Relaxed structures from a DFT study of these cases:
- tetrakis(dimethylamido)hafnium adsorbed on a full inhibitor layer of (dimethylamino)trimethylsilane (bound by SiMe3(NMe2) + H* → SiC3H9* + C2H7N; 3.4 per nm²) on Si(100)-(2×1), with one OH and one H on each dimer, and every OH on the same side of the row
- the reaction O-[C3H9Si]* + Hf(NMe2)4 → O-Hf(NMe2)3* + [C3H9Si]NMe2 (Hf(NMe2)4 = tetrakis(dimethylamido)hafnium) at a full inhibitor layer of (dimethylamino)trimethylsilane (bound by SiMe3(NMe2) + H* → SiC3H9* + C2H7N; 3.4 per nm²) on Si(100)-(2×1), with one OH and one H on each dimer, and every OH on the same side of the row
- tetrakis(dimethylamido)hafnium adsorbed on a full inhibitor layer of (dimethylamino)trimethylsilane (bound by SiMe3(NMe2) + H* → SiC3H9* + C2H7N; 3.4 per nm²), less one molecule per cell, on Si(100)-(2×1), with one OH and one H on each dimer, and every OH on the same side of the row
- the reaction O-H* + Hf(NMe2)4 → O-Hf(NMe2)3* + HNMe2 (Hf(NMe2)4 = tetrakis(dimethylamido)hafnium) at a full inhibitor layer of (dimethylamino)trimethylsilane (bound by SiMe3(NMe2) + H* → SiC3H9* + C2H7N; 3.4 per nm²), less one molecule per cell, on Si(100)-(2×1), with one OH and one H on each dimer, and every OH on the same side of the row
- the reaction O-[C3H9Si]* + Hf(NMe2)4 → O-Hf(NMe2)3* + [C3H9Si]NMe2 (Hf(NMe2)4 = tetrakis(dimethylamido)hafnium) at a full inhibitor layer of (dimethylamino)trimethylsilane (bound by SiMe3(NMe2) + H* → SiC3H9* + C2H7N; 3.4 per nm²), less one molecule per cell, on Si(100)-(2×1), with one OH and one H on each dimer, and every OH on the same side of the row

They can include metastable forms and reference structures, such as a clean host or a free molecule. Learned potentials proposed many of the starting structures, and made any amorphous part.

A slab (C17H72HfN4O4Si59), relaxed in r2SCAN+rVV10 with the first 32 atoms held:
157
Lattice="10.8715 0 0 0 10.8715 0 0 0 32.5" pbc="T T F"
H 0.806 0.806 6.005
H 6.239 0.804 6
H 1.912 1.912 6.005
H 7.35 1.914 6
H 3.524 3.524 6.005
H 8.957 3.522 6
H 4.63 4.63 6.005
H 10.068 4.632 6
H 0.804 6.239 6
H 6.242 6.242 6.005
H 7.348 7.348 6.005
H 1.914 7.35 6
H 3.522 8.957 6
H 8.959 8.959 6.005
H 4.632 10.068 6
H 10.066 10.066 6.005
Si 0 0 6.928
Si 5.436 0 6.928
Si 2.718 2.718 6.928
Si 8.154 2.718 6.928
Si 0 5.436 6.928
Si 5.436 5.436 6.928
Si 2.718 8.154 6.928
Si 8.154 8.154 6.928
Si 4.077 1.359 8.287
Si 9.513 1.359 8.287
Si 1.359 4.077 8.287
Si 6.795 4.077 8.287
Si 4.077 6.795 8.287
Si 9.513 6.795 8.287
Si 1.359 9.513 8.287
Si 6.795 9.513 8.287
Si 8.129 0.024 9.644
Si 5.46 2.688 9.644
Si 10.851 2.738 9.639
Si 8.182 5.412 9.647
Si 2.694 5.458 9.637
Si 0.01 8.139 9.647
Si 5.417 8.176 9.637
Si 2.74 10.854 9.65
Si 1.351 1.365 10.93
Si 4.073 4.071 10.909
Si 6.804 6.807 10.916
Si 9.499 9.52 10.937
Si 6.797 1.352 11.089
Si 9.516 4.06 11.081
Si 1.352 6.794 11.065
Si 4.096 9.519 11.075
Si 2.718 2.724 12.245
Si 5.459 5.418 12.203
Si 10.862 0.008 12.255
Si 8.134 8.169 12.27
Si 2.729 8.15 12.437
Si 8.169 2.692 12.49
Si 0.008 5.422 12.465
Si 5.459 10.856 12.503
Si 4.014 1.426 13.711
Si 1.429 4.012 13.745
Si 6.735 4.135 13.703
Si 4.157 6.711 13.653
Si 9.443 6.844 13.696
Si 1.315 9.575 13.689
Si 9.579 1.271 13.786
Si 6.871 9.444 13.823
Si 2.205 0.511 14.903
Si 4.947 3.214 14.915
Si 3.254 4.941 14.911
Si 7.637 5.943 14.906
Si 10.426 8.603 14.885
Si 0.523 2.21 14.973
Si 5.906 7.596 14.954
Si 8.725 10.313 15.046
H 4.818 10.687 16.097
H 10.866 8.169 16.241
H 2.509 0.193 16.326
H 5.337 2.837 16.305
H 8.221 3.324 16.28
H 7.948 5.638 16.33
H 10.387 5.569 16.373
O 2.872 5.43 16.454
O 5.444 7.751 16.532
H 2.479 8.564 16.52
O 0.26 2.53 16.556
O 8.444 10.638 16.637
H 3.514 6.044 16.828
C 5.15 10.508 17.124
H 6.225 10.683 17.144
C 8.462 3.065 17.315
H 8.234 2.007 17.433
C 10.643 5.231 17.38
H 0.833 5.431 17.529
C 2.87 8.515 17.539
Si 10.26 3.434 17.635
Si 4.71 8.77 17.617
H 9.262 7.736 17.659
H 4.666 0.389 17.751
H 0.386 9.638 17.824
H 7.542 8.007 17.887
H 0.152 0.497 18.039
H 7.787 3.64 17.955
H 2.535 7.573 17.981
H 3.668 3.435 18.144
H 10.068 5.835 18.087
H 2.398 9.319 18.109
H 4.965 4.643 18.214
Si 8.879 10.106 18.155
C 8.53 8.278 18.259
C 10.702 10.387 18.389
C 4.476 3.829 18.778
H 5.23 3.03 18.879
H 6.833 0.152 19.304
H 1.062 2.808 19.323
C 10.848 2.942 19.34
H 5.504 7.205 19.349
H 8.612 7.914 19.288
C 5.284 8.277 19.328
C 7.914 0.181 19.447
H 2.124 4.971 19.429
H 0.117 10.288 19.441
H 8.203 1.232 19.502
H 3.388 6.202 19.531
H 10.406 2.014 19.705
H 6.18 8.802 19.658
H 3.072 1.444 19.783
H 3.838 10.723 19.885
H 8.39 4.497 20.048
C 3 5.291 20.01
H 10.629 3.727 20.068
N 4.002 4.259 20.078
H 6.806 5.286 20.064
H 4.496 8.461 20.062
H 8.126 10.609 20.426
C 3.445 0.689 20.48
C 7.553 4.798 20.695
H 2.582 0.302 21.045
H 2.668 5.557 21.016
N 4.455 1.247 21.352
N 6.976 3.669 21.392
H 7.946 5.554 21.394
Hf 4.982 3.218 21.498
H 8.774 2.556 21.576
H 5.554 10.332 21.686
C 5.011 0.244 22.235
C 7.964 2.975 22.191
H 7.51 2.142 22.737
H 4.227 10.618 22.826
H 5.711 0.694 22.947
H 8.428 3.642 22.934
N 4.366 3.835 23.336
H 2.835 2.412 23.531
H 5.816 5.346 23.502
C 3.29 3.23 24.094
C 5.001 4.904 24.081
H 2.501 3.959 24.33
H 4.289 5.705 24.327
H 5.422 4.542 25.031
H 3.648 2.823 25.052

A slab (C17H72HfN4O4Si59), relaxed in r2SCAN+rVV10 with the first 32 atoms held:
157
Lattice="10.8715 0 0 0 10.8715 0 0 0 32.5" pbc="T T F"
H 0.806 0.806 6.005
H 6.239 0.804 6
H 1.912 1.912 6.005
H 7.35 1.914 6
H 3.524 3.524 6.005
H 8.957 3.522 6
H 4.63 4.63 6.005
H 10.068 4.632 6
H 0.804 6.239 6
H 6.242 6.242 6.005
H 7.348 7.348 6.005
H 1.914 7.35 6
H 3.522 8.957 6
H 8.959 8.959 6.005
H 4.632 10.068 6
H 10.066 10.066 6.005
Si 0 0 6.928
Si 5.436 0 6.928
Si 2.718 2.718 6.928
Si 8.154 2.718 6.928
Si 0 5.436 6.928
Si 5.436 5.436 6.928
Si 2.718 8.154 6.928
Si 8.154 8.154 6.928
Si 4.077 1.359 8.287
Si 9.513 1.359 8.287
Si 1.359 4.077 8.287
Si 6.795 4.077 8.287
Si 4.077 6.795 8.287
Si 9.513 6.795 8.287
Si 1.359 9.513 8.287
Si 6.795 9.513 8.287
Si 8.129 0.023 9.643
Si 5.459 2.689 9.646
Si 10.852 2.738 9.64
Si 2.693 5.459 9.638
Si 0.011 8.139 9.649
Si 5.416 8.176 9.637
Si 8.183 5.412 9.65
Si 2.739 10.855 9.654
Si 1.35 1.367 10.938
Si 4.07 4.073 10.913
Si 6.803 6.807 10.918
Si 9.498 9.521 10.938
Si 6.798 1.35 11.089
Si 9.522 4.061 11.085
Si 1.353 6.793 11.07
Si 4.094 9.514 11.077
Si 5.455 5.422 12.209
Si 10.857 0.008 12.261
Si 2.713 2.731 12.256
Si 8.135 8.168 12.272
Si 2.728 8.147 12.448
Si 8.174 2.69 12.488
Si 0.014 5.422 12.478
Si 5.459 10.851 12.5
Si 4.016 1.421 13.706
Si 6.742 4.135 13.695
Si 4.155 6.708 13.673
Si 9.445 6.848 13.702
Si 1.309 9.576 13.695
Si 9.574 1.271 13.796
Si 1.431 4.016 13.775
Si 6.868 9.44 13.824
Si 2.204 0.516 14.898
Si 4.964 3.2 14.903
Si 3.28 4.92 14.934
Si 7.642 5.938 14.906
Si 10.419 8.609 14.898
Si 0.52 2.202 14.988
Si 5.916 7.589 14.964
Si 8.716 10.31 15.054
H 4.861 10.684 15.973
H 8.234 3.25 16.173
H 10.379 5.514 16.243
H 2.553 8.504 16.155
H 2.501 0.222 16.325
H 5.352 2.846 16.3
H 7.949 5.631 16.329
H 10.84 8.189 16.263
O 2.993 5.358 16.518
O 0.265 2.484 16.584
O 5.473 7.741 16.552
O 8.43 10.615 16.649
H 3.641 5.992 16.847
C 5.099 10.516 17.028
H 6.167 10.697 17.143
C 8.444 3.059 17.231
C 2.806 8.494 17.218
C 10.658 5.213 17.257
H 8.208 2.011 17.412
H 0.861 5.375 17.36
Si 4.614 8.79 17.515
H 4.552 0.398 17.598
Si 10.232 3.438 17.596
H 2.446 7.552 17.634
H 9.117 7.694 17.624
H 2.24 9.298 17.693
H 7.754 3.677 17.809
H 0.153 0.355 18.019
H 10.138 5.875 17.952
H 7.426 7.987 17.999
H 3.185 2.957 18.131
H 0.321 9.47 18.076
Si 8.82 10.067 18.172
C 8.445 8.246 18.284
H 4.88 2.522 18.454
C 10.64 10.316 18.484
H 4.314 4.17 18.736
C 4.027 3.111 18.824
H 6.758 0.142 19.252
H 2.058 5.406 19.31
H 8.617 7.882 19.302
C 4.968 8.404 19.302
C 7.834 0.159 19.434
C 10.7 3.024 19.352
H 8.147 1.203 19.49
H 0.903 3.156 19.514
H 4.819 7.34 19.516
H 10.441 2.001 19.629
H 5.976 8.673 19.618
H 10.852 10.363 19.556
H 2.458 1.126 19.699
H 1.998 7.123 19.75
H 7.437 4.923 19.818
H 4.264 8.957 19.932
H 10.181 3.698 20.04
H 4.146 0.715 20.051
H 6.685 3.347 20.147
C 1.853 6.099 20.13
N 3.69 2.771 20.191
C 3.319 1.384 20.336
H 0.785 6.003 20.385
H 8.008 10.586 20.42
C 7.033 4.273 20.613
H 6.797 6.862 21.182
H 7.873 4.016 21.277
N 5.962 4.921 21.334
N 2.708 5.829 21.261
H 3.054 1.166 21.372
Hf 4.031 4.282 21.497
C 6.4 6.164 21.934
H 2.773 7.818 21.994
C 2.51 6.798 22.318
H 5.571 6.669 22.44
H 7.193 5.996 22.679
H 1.461 6.825 22.654
H 1.733 3.525 23.059
H 3.125 6.557 23.191
N 3.811 3.599 23.393
C 2.463 3.333 23.855
H 5.795 3.609 24.051
H 2.338 2.287 24.172
C 4.796 3.38 24.427
H 2.191 3.97 24.711
H 4.795 2.336 24.774
H 4.609 4.013 25.308

A slab (C9H48O4Si59), relaxed in r2SCAN+rVV10 with the first 32 atoms held:
120
Lattice="10.8715 0 0 0 10.8715 0 0 0 27.5" pbc="T T F"
H 0.806 0.806 6.005
H 6.239 0.804 6
H 1.912 1.912 6.005
H 7.35 1.914 6
H 3.524 3.524 6.005
H 8.957 3.522 6
H 4.63 4.63 6.005
H 10.068 4.632 6
H 0.804 6.239 6
H 6.242 6.242 6.005
H 7.348 7.348 6.005
H 1.914 7.35 6
H 3.522 8.957 6
H 8.959 8.959 6.005
H 4.632 10.068 6
H 10.066 10.066 6.005
Si 0 0 6.928
Si 5.436 0 6.928
Si 2.718 2.718 6.928
Si 8.154 2.718 6.928
Si 0 5.436 6.928
Si 5.436 5.436 6.928
Si 2.718 8.154 6.928
Si 8.154 8.154 6.928
Si 4.077 1.359 8.287
Si 9.513 1.359 8.287
Si 1.359 4.077 8.287
Si 6.795 4.077 8.287
Si 4.077 6.795 8.287
Si 9.513 6.795 8.287
Si 1.359 9.513 8.287
Si 6.795 9.513 8.287
Si 8.127 0.026 9.642
Si 5.459 2.693 9.647
Si 10.85 2.738 9.639
Si 8.18 5.411 9.649
Si 2.696 5.457 9.639
Si 0.015 8.137 9.646
Si 5.416 8.175 9.638
Si 2.741 10.852 9.651
Si 1.354 1.365 10.928
Si 4.074 4.076 10.92
Si 6.796 6.801 10.92
Si 9.502 9.521 10.927
Si 6.797 1.357 11.087
Si 9.515 4.059 11.081
Si 1.356 6.791 11.067
Si 4.096 9.515 11.077
Si 10.86 0.01 12.247
Si 2.719 2.721 12.248
Si 5.45 5.426 12.23
Si 8.14 8.166 12.253
Si 2.735 8.143 12.447
Si 8.166 2.696 12.495
Si 0.013 5.415 12.463
Si 5.458 10.861 12.496
Si 4.016 1.421 13.718
Si 1.436 4.013 13.748
Si 6.732 4.136 13.72
Si 4.156 6.72 13.703
Si 9.444 6.84 13.68
Si 1.313 9.576 13.674
Si 9.582 1.274 13.785
Si 6.879 9.447 13.795
Si 2.201 0.503 14.899
Si 4.946 3.204 14.934
Si 3.264 4.922 14.945
Si 7.645 5.952 14.907
Si 10.423 8.602 14.863
Si 0.525 2.211 14.974
Si 5.933 7.624 14.966
Si 8.721 10.312 15.028
H 8.206 3.342 16.229
H 0 8.157 16.213
H 4.801 10.794 16.176
H 2.494 0.163 16.318
H 5.307 2.85 16.339
H 7.978 5.661 16.328
H 10.509 5.58 16.402
O 2.976 5.307 16.535
O 5.554 7.862 16.548
H 2.534 8.385 16.497
O 0.256 2.526 16.559
O 8.421 10.62 16.62
H 2.89 6.247 16.72
C 5.102 10.585 17.207
C 8.438 3.074 17.264
H 6.166 10.808 17.272
H 8.199 2.017 17.374
C 10.663 5.215 17.421
C 2.915 8.446 17.522
Si 10.232 3.421 17.623
H 9.304 7.716 17.625
Si 4.742 8.811 17.628
H 0.842 5.366 17.676
H 0.409 9.631 17.701
H 4.558 0.414 17.846
H 0.184 0.489 17.924
H 7.764 3.652 17.902
H 7.59 7.977 17.904
H 2.368 9.257 18.006
H 10.05 5.823 18.089
H 2.65 7.535 18.07
Si 8.918 10.086 18.116
C 8.588 8.259 18.242
C 10.747 10.379 18.286
H 8.709 7.909 19.272
H 0.198 10.278 19.327
H 6.911 0.036 19.375
C 7.993 0.144 19.445
H 8.221 1.211 19.448
C 10.724 2.927 19.352
C 5.254 8.348 19.359
H 0.931 3.051 19.48
H 5.168 7.266 19.494
H 10.473 1.898 19.605
H 6.269 8.64 19.621
H 10.228 3.578 20.079
H 4.575 8.824 20.073
H 8.302 10.614 20.415

A slab (C17H72HfN4O4Si59), relaxed in r2SCAN+rVV10 with the first 32 atoms held:
157
Lattice="10.8715 0 0 0 10.8715 0 0 0 32.5" pbc="T T F"
H 0.806 0.806 6.005
H 6.239 0.804 6
H 1.912 1.912 6.005
H 7.35 1.914 6
H 3.524 3.524 6.005
H 8.957 3.522 6
H 4.63 4.63 6.005
H 10.068 4.632 6
H 0.804 6.239 6
H 6.242 6.242 6.005
H 7.348 7.348 6.005
H 1.914 7.35 6
H 3.522 8.957 6
H 8.959 8.959 6.005
H 4.632 10.068 6
H 10.066 10.066 6.005
Si 0 0 6.928
Si 5.436 0 6.928
Si 2.718 2.718 6.928
Si 8.154 2.718 6.928
Si 0 5.436 6.928
Si 5.436 5.436 6.928
Si 2.718 8.154 6.928
Si 8.154 8.154 6.928
Si 4.077 1.359 8.287
Si 9.513 1.359 8.287
Si 1.359 4.077 8.287
Si 6.795 4.077 8.287
Si 4.077 6.795 8.287
Si 9.513 6.795 8.287
Si 1.359 9.513 8.287
Si 6.795 9.513 8.287
Si 8.128 0.025 9.627
Si 5.452 2.702 9.642
Si 10.852 2.739 9.637
Si 2.693 5.46 9.633
Si 0.03 8.124 9.64
Si 5.415 8.174 9.638
Si 8.172 5.414 9.665
Si 2.742 10.85 9.663
Si 1.362 1.384 10.936
Si 4.066 4.089 10.915
Si 6.768 6.796 10.942
Si 9.51 9.514 10.887
Si 6.794 1.356 11.06
Si 9.534 4.065 11.088
Si 1.369 6.784 11.08
Si 4.092 9.491 11.092
Si 8.158 8.168 12.216
Si 10.859 10.869 12.207
Si 2.718 2.761 12.265
Si 5.383 5.446 12.271
Si 8.162 2.69 12.459
Si 0.049 5.403 12.491
Si 2.751 8.101 12.492
Si 5.467 10.859 12.469
Si 1.304 9.566 13.64
Si 9.572 1.253 13.727
Si 4.025 1.43 13.679
Si 6.723 4.135 13.668
Si 9.456 6.85 13.651
Si 6.903 9.447 13.743
Si 1.487 4.035 13.84
Si 4.105 6.668 13.86
Si 2.206 0.5 14.832
Si 7.645 5.943 14.838
Si 0.52 2.167 14.902
Si 4.973 3.191 14.908
Si 5.98 7.624 14.919
Si 10.43 8.602 14.852
Si 8.74 10.297 14.995
Si 3.265 4.869 15.271
H 10.302 5.168 15.567
H 5.126 10.662 15.584
H 8.162 3.02 15.733
H 2.831 8.677 15.838
H 5.471 2.737 16.241
H 10.862 8.203 16.222
H 2.486 0.189 16.255
H 7.923 5.646 16.266
O 0.194 2.399 16.507
O 5.767 7.92 16.528
C 10.496 5.108 16.64
O 8.478 10.601 16.595
C 5.211 10.667 16.675
C 8.299 2.932 16.815
H 0.698 5.251 16.784
H 6.239 0.069 16.914
O 3.05 5.047 16.892
C 3.04 8.496 16.896
H 4.54 0.572 17.029
H 8.104 1.893 17.072
H 9.955 5.923 17.115
H 2.902 7.432 17.093
Si 10.023 3.437 17.27
H 7.541 3.559 17.281
Si 4.774 8.982 17.322
H 3.991 2.803 17.465
H 2.298 9.043 17.477
H 5.793 5.181 17.606
H 0.523 10 17.644
H 0.822 6.897 17.918
H 9.438 7.763 17.854
H 7.709 8.082 17.884
H 1.91 2.071 18.006
H 0.088 0.764 18.096
Si 8.979 10.17 18.118
H 5.78 1.85 18.236
C 8.662 8.352 18.343
C 10.777 10.589 18.325
H 2.998 0.751 18.449
N 3.852 2.716 18.471
H 6.646 6.442 18.485
C 6.192 5.453 18.591
C 2.723 1.787 18.672
H 6.999 4.744 18.838
C 5.13 2.208 19.032
Hf 3.28 5.013 19.008
C 0.912 7.131 18.975
C 10.318 3.35 19.102
H 0.817 8.218 19.075
C 5.087 8.832 19.145
H 6.92 0.063 19.296
H 8.126 1.349 19.269
H 0.476 3.626 19.347
H 0.241 10.392 19.347
C 7.987 0.271 19.366
H 8.637 8.063 19.397
H 6.141 8.943 19.398
H 10.137 2.364 19.532
H 0.044 6.692 19.5
N 2.167 6.671 19.512
H 4.751 7.854 19.494
H 5.652 2.992 19.575
H 9.665 4.063 19.614
N 5.16 5.426 19.606
H 4.931 1.381 19.713
H 2.379 1.852 19.701
H 4.526 9.593 19.696
H 8.311 10.857 20.371
H 2.537 8.446 20.59
N 2.653 4.183 20.829
C 2.426 7.365 20.761
C 5.712 5.672 20.918
H 0.81 5.183 21.024
H 6.166 6.672 20.987
H 4.419 3.085 21.207
H 6.505 4.943 21.152
H 3.337 7.007 21.241
H 1.6 7.237 21.477
C 3.424 3.243 21.617
C 1.439 4.477 21.563
H 2.936 2.257 21.719
H 0.841 3.567 21.74
H 4.942 5.589 21.684
H 3.555 3.62 22.644
H 1.665 4.901 22.554

A slab (C15H65HfN3O4Si59), relaxed in r2SCAN+rVV10 with the first 32 atoms held:
147
Lattice="10.8715 0 0 0 10.8715 0 0 0 32.5" pbc="T T F"
H 0.806 0.806 6.005
H 6.239 0.804 6
H 1.912 1.912 6.005
H 7.35 1.914 6
H 3.524 3.524 6.005
H 8.957 3.522 6
H 4.63 4.63 6.005
H 10.068 4.632 6
H 0.804 6.239 6
H 6.242 6.242 6.005
H 7.348 7.348 6.005
H 1.914 7.35 6
H 3.522 8.957 6
H 8.959 8.959 6.005
H 4.632 10.068 6
H 10.066 10.066 6.005
Si 0 0 6.928
Si 5.436 0 6.928
Si 2.718 2.718 6.928
Si 8.154 2.718 6.928
Si 0 5.436 6.928
Si 5.436 5.436 6.928
Si 2.718 8.154 6.928
Si 8.154 8.154 6.928
Si 4.077 1.359 8.287
Si 9.513 1.359 8.287
Si 1.359 4.077 8.287
Si 6.795 4.077 8.287
Si 4.077 6.795 8.287
Si 9.513 6.795 8.287
Si 1.359 9.513 8.287
Si 6.795 9.513 8.287
Si 8.128 0.025 9.635
Si 5.454 2.698 9.647
Si 10.853 2.737 9.637
Si 2.693 5.46 9.636
Si 0.023 8.131 9.645
Si 5.417 8.173 9.637
Si 8.177 5.411 9.657
Si 2.742 10.85 9.658
Si 1.357 1.373 10.933
Si 4.067 4.085 10.919
Si 6.784 6.798 10.93
Si 9.507 9.521 10.909
Si 6.798 1.356 11.075
Si 9.528 4.06 11.084
Si 1.364 6.788 11.077
Si 4.095 9.499 11.081
Si 10.858 0.007 12.234
Si 5.414 5.439 12.249
Si 8.153 8.166 12.232
Si 2.711 2.743 12.257
Si 8.173 2.689 12.477
Si 0.032 5.408 12.48
Si 2.744 8.124 12.472
Si 5.462 10.855 12.477
Si 4.018 1.423 13.686
Si 6.735 4.134 13.681
Si 9.454 6.846 13.667
Si 1.309 9.575 13.662
Si 9.581 1.265 13.772
Si 1.454 4.021 13.805
Si 4.131 6.696 13.786
Si 6.895 9.446 13.764
Si 2.203 0.509 14.868
Si 4.978 3.182 14.902
Si 7.648 5.943 14.867
Si 5.967 7.622 14.937
Si 10.433 8.596 14.868
Si 0.521 2.191 14.97
Si 8.74 10.289 15.009
Si 3.29 4.872 15.081
H 4.992 10.758 15.671
H 8.192 3.137 15.79
H 10.4 5.42 15.898
H 2.748 8.612 15.87
H 10.849 8.19 16.242
H 2.513 0.178 16.281
H 5.361 2.813 16.3
H 7.955 5.646 16.289
O 5.675 7.907 16.538
O 0.222 2.465 16.571
O 8.466 10.567 16.609
O 3.084 5.09 16.698
C 5.209 10.662 16.738
C 8.326 2.983 16.864
C 2.961 8.496 16.934
H 6.282 10.805 16.86
C 10.542 5.195 16.957
H 8.149 1.924 17.054
H 4.699 0.607 17.242
H 0.734 5.329 17.169
H 2.812 7.442 17.176
Si 4.703 8.986 17.342
Si 10.044 3.459 17.389
H 7.545 3.554 17.368
H 9.974 5.929 17.529
H 2.228 9.085 17.484
H 3.303 2.167 17.577
H 9.34 7.741 17.897
H 0.41 9.723 17.941
H 0.082 0.579 18.048
H 7.6 7.987 17.988
H 5.944 6.353 18.175
Si 8.867 10.127 18.158
H 2.056 1.284 18.447
C 8.556 8.309 18.399
C 10.671 10.475 18.444
C 2.973 1.873 18.582
Hf 3.434 4.768 18.642
H 7.287 5.288 18.567
H 1.106 6.922 18.696
C 6.322 5.667 18.936
H 3.744 1.211 19.007
H 6.765 0.222 19.112
C 10.229 3.266 19.23
N 5.383 4.594 19.193
C 4.942 8.826 19.182
C 7.832 0.277 19.327
H 8.121 1.328 19.299
N 2.763 3.036 19.412
H 4.507 7.893 19.545
H 8.583 8.044 19.46
H 5.985 8.869 19.495
H 0.048 10.446 19.51
H 10.234 2.228 19.566
H 0.279 3.738 19.573
H 6.868 3.178 19.681
H 9.386 3.768 19.717
C 1.513 7.025 19.703
H 4.413 9.649 19.674
H 6.536 6.252 19.846
H 1.794 8.081 19.839
N 2.646 6.146 19.913
C 5.95 3.617 20.096
H 5.247 2.806 20.288
H 0.703 6.808 20.415
H 7.984 10.795 20.352
H 1.461 2.058 20.758
C 2.369 2.676 20.753
H 6.222 4.07 21.064
H 3.158 2.094 21.257
C 3.17 6.292 21.26
H 2.17 3.567 21.35
H 4.035 5.643 21.413
H 3.485 7.327 21.463
H 2.411 6.032 22.013

A slab (C9H48O4Si59), relaxed in r2SCAN+rVV10 with the first 32 atoms held:
120
Lattice="10.8715 0 0 0 10.8715 0 0 0 27.5" pbc="T T F"
H 0.806 0.806 6.005
H 6.239 0.804 6
H 1.912 1.912 6.005
H 7.35 1.914 6
H 3.524 3.524 6.005
H 8.957 3.522 6
H 4.63 4.63 6.005
H 10.068 4.632 6
H 0.804 6.239 6
H 6.242 6.242 6.005
H 7.348 7.348 6.005
H 1.914 7.35 6
H 3.522 8.957 6
H 8.959 8.959 6.005
H 4.632 10.068 6
H 10.066 10.066 6.005
Si 0 0 6.928
Si 5.436 0 6.928
Si 2.718 2.718 6.928
Si 8.154 2.718 6.928
Si 0 5.436 6.928
Si 5.436 5.436 6.928
Si 2.718 8.154 6.928
Si 8.154 8.154 6.928
Si 4.077 1.359 8.287
Si 9.513 1.359 8.287
Si 1.359 4.077 8.287
Si 6.795 4.077 8.287
Si 4.077 6.795 8.287
Si 9.513 6.795 8.287
Si 1.359 9.513 8.287
Si 6.795 9.513 8.287
Si 8.128 0.025 9.642
Si 5.458 2.691 9.646
Si 10.852 2.738 9.639
Si 8.183 5.411 9.649
Si 2.695 5.457 9.639
Si 0.011 8.138 9.647
Si 5.417 8.175 9.636
Si 2.74 10.855 9.652
Si 1.354 1.369 10.932
Si 4.071 4.072 10.916
Si 6.801 6.804 10.916
Si 9.498 9.521 10.932
Si 6.798 1.354 11.088
Si 9.52 4.06 11.082
Si 1.353 6.791 11.067
Si 4.096 9.516 11.074
Si 10.861 0.009 12.248
Si 5.456 5.42 12.212
Si 2.716 2.727 12.257
Si 8.134 8.168 12.262
Si 2.731 8.146 12.439
Si 8.17 2.694 12.49
Si 0.013 5.417 12.471
Si 5.457 10.856 12.497
Si 4.016 1.42 13.715
Si 6.737 4.135 13.707
Si 4.155 6.712 13.671
Si 9.442 6.845 13.687
Si 1.312 9.574 13.678
Si 9.581 1.272 13.783
Si 1.431 4.014 13.769
Si 6.869 9.445 13.811
Si 2.204 0.501 14.9
Si 4.952 3.204 14.917
Si 3.275 4.928 14.93
Si 7.636 5.952 14.902
Si 10.424 8.604 14.873
Si 0.524 2.199 14.981
Si 5.911 7.606 14.96
Si 8.722 10.311 15.032
H 4.813 10.728 16.117
H 8.202 3.323 16.188
H 10.474 5.533 16.246
H -0.001 8.167 16.224
H 2.501 0.167 16.319
H 5.31 2.861 16.326
H 7.958 5.654 16.323
O 2.975 5.374 16.506
O 5.467 7.775 16.543
H 2.479 8.487 16.498
O 0.249 2.497 16.568
O 8.426 10.626 16.622
H 3.591 6.039 16.833
C 5.117 10.533 17.149
C 8.431 3.088 17.231
H 6.187 10.729 17.205
C 10.668 5.224 17.276
H 8.199 2.033 17.371
H 0.858 5.388 17.47
C 2.868 8.472 17.519
Si 10.223 3.451 17.583
H 9.288 7.732 17.619
Si 4.698 8.784 17.612
H 0.404 9.682 17.736
H 4.598 0.392 17.775
H 7.75 3.68 17.848
H 10.088 5.879 17.928
H 7.573 7.984 17.895
H 0.145 0.527 18.018
H 2.571 7.526 17.978
H 2.359 9.265 18.071
Si 8.897 10.096 18.128
C 8.569 8.265 18.24
C 10.718 10.4 18.338
H 6.862 0.042 19.34
C 10.693 3.042 19.34
H 8.686 7.901 19.265
C 5.22 8.334 19.345
C 7.942 0.154 19.435
H 8.167 1.221 19.432
H 0.15 10.265 19.38
H 0.903 3.135 19.47
H 5.125 7.255 19.497
H 6.238 8.62 19.599
H 10.399 2.041 19.653
H 10.218 3.758 20.018
H 4.549 8.822 20.058
H 8.229 10.634 20.416
